DFT results

## TbNiGa (Pnma), (100) surface, top layer half a layer of Tb, then Tb and, on the other side, top layer half a layer of Tb, then Ga
r2SCAN meta-GGA results
average surface energy: 1.48 J/m^2
average tensile surface stress (τ$_{11}$ + τ$_{22}$)/2: 1.2 N/m

## anhydrous zinc sulfate (ZnSO$_4$) (Cmcm), (112) surface, top layer O, then O and O, from the bulk band edges
r2SCAN meta-GGA results
EA: 3.68 eV

## TiV$_3$O$_9$ (Cc)
r2SCAN+U results
net spin moment: 0.08 Bohr magnetons per atom

## NiRhF$_6$ (R-3)
r2SCAN meta-GGA results
net spin moment: 0.38 Bohr magnetons per atom

## α-quartz SiO2 (P3221), Ge on Si's site next to S on O's site
HSE06 hybrid DFT results
remark: Ge_Si–S_O(+3) may not be converged; the host may rearrange around Ge_Si–S_O(+3)
total magnetic moment in charge state +3: 1 Bohr magnetons

## 2H-WSe2 (P63/mmc), H on Se's site
DD-RSH-CAM results
(+/0) CTL above the VBM: 0.42 eV
(+/0) CTL below the CBM: 1.10 eV
(0/-) CTL above the VBM: 1.09 eV
(0/-) CTL below the CBM: 0.43 eV

## β-dizinc pyrophosphate (C2/m), S$_{O}$ defect, crystallographic position 8j, x/a = 0.22, y/b = 0.15, z/c = 0.22
DD-RSH-CAM results
(2+/0) CTL above the VBM: 2.96 eV
(2+/0) CTL below the CBM: 5.29 eV
(0/2-) CTL above the VBM: 6.77 eV
(0/2-) CTL below the CBM: 1.48 eV

## LaSe$_2$I$_2$ (P-1)
r2SCAN+rVV10 results
monolayer electron affinity: 4.89 eV
layer thickness z$_{max}$ − z$_{min}$ from atomic coordinates: 4.13 Å
repeat distance per layer in the bulk: 6.94 Å
minimum interlayer atom–atom distance: 3.56 Å

## AgMg$_2$InS$_4$ (I-42m)
r2SCAN with HSE06 band edges results
p-type pinning level above the valence band edge: 0.99 eV
n-type doping limit below the CBM: 0.55 eV

## Y$_3$As$_2$Te (P-3m1), (10-10) surface, top layer Y (out of YAs), then As (out of YAs) and YTe
r2SCAN+rVV10 results
azimuthally averaged tensile surface stress: 0.3 N/m

## TiGeO$_4$ (Cmmm), Ge$_{i}$ defect
HSE06 hybrid DFT results
(4+/3+) CTL above the VBM: 2.59 eV
(4+/3+) CTL below the CBM: 0.30 eV

## dicalcium germanide (Ca$_2$Ge) (Fm-3m), excess electron self-trapped as a small polaron
r2SCAN meta-GGA results
remark: no self-trapped carrier was found
polaron binding energy: 0.00 eV